Computed values

Formula & Symmetry & System & Functional & Remark & Result \\
\hline
Au$_{7}$AgCuSn$_{3}$ & No. 44 & +1.2% uniaxial strain parallel to [010] & PBEsol & - & density of states within about 0.4 eV of the Fermi level 0.306 states/eV per atom; energy relative to the unstrained cell 0.441 meV/atom; uniaxial stress, positive in tension 0.600 GPa \\
TiAl$_{6}$ & No. 12 & - & HSE06 & - & elastic Debye temperature 376.5 K \\
W$_{4}$NiGaS$_{8}$ & No. 216 & - & r²SCAN & without LO-TO splitting & top optical phonon 574 cm⁻¹ \\
ordered Ta$_{0.5}$Nb$_{0.5}$S$_{2}$ & No. 164 & +2% isotropic strain within the (0001) plane & HSE06+D3(BJ) & - & volume 18 Å³ per atom \\
CsClF$_{6}$ & No. 148 & - & r²SCAN & doubtful: two programs disagree under PBEsol & refractive index at 193 nm 2.100; extinction coefficient at 193 nm 0.015 \\
Fe3Ge2 & R-3m & spins 120° order & PBEsol & - & density of states within about 0.2 eV of the Fermi level 1.336 states/eV per atom; largest spin moment on one atom 1.260 μB; energy relative to the parallel start 189.8 meV per Fe atom \\
SrPd5Ge2 & Immm & - & r²SCAN & - & volume 18 Å³ per atom \\
Zr$_{2}$BN & No. 63 & - & PET-OMat-S (machine-learned potential) & - & shear modulus (Hill average) 124.0 GPa; Young's modulus (Hill average) 307.1 GPa; Poisson's ratio (Hill average) 0.239; longitudinal speed of sound in a polycrystal 7.369 km/s; transverse speed of sound in a polycrystal 4.318 km/s; elastic Debye temperature 607.1 K \\